We ran r²SCAN on cubic PbCo (space group Pm-3m) and found that its D(E) averaged from about 0.2 eV below to about 0.2 eV above E_F is 0.515 states/eV per atom, its average Fermi velocity is 6.030 10⁵ m/s, its degree of spin polarisation around E_F is -6.48 % and its maximum local spin moment is 1.337 μB.